Simulation summary

## BaPtP [No. 198], As atom occupying a P lattice site, 1-in-16 replacement
SevenNet-l3i5 (machine-learned potential) results
substitutional energy: 0.18 eV

## CaFCl [P63/mmc], La substituting for Ca, 1 in 8
r2SCAN+D3(BJ)-ATM results
substitutional energy: 1.65 eV